Formula & System & Theory & Remark & Emission bandwidth at 0 K for electron capture by a center of charge +2 [eV] \\
\hline
baddeleyite-type hafnium oxide & interstitial Co atom, net spin moment: 1 μB for charge +2, 2 μB for charge +1 & HSE06 & a lower electronic state was found; such values missed their lab check & 0.62 \\